## RbY21Ni14Si14Cl14 (P-3, no. 147)
r2SCAN+rVV10 results
formation energy: -1.42 eV/atom

## Ba2CeNbN4 (P4/nmm, no. 129)
r2SCAN results
bulk modulus B: 91 GPa

## Lu3HfV4O12 (P2_1/m, no. 11)
r2SCAN results
mass density: 8.42 g/cm3
E_compound − E_competing phases: 30 meV atom⁻¹
cohesive energy: 6.83 eV/atom
electronic DOS g(EF): 0.16 per eV per atom

## BaPtSb (P-6m2), (0001) surface
r2SCAN results
surface energy: 0.84 J/m²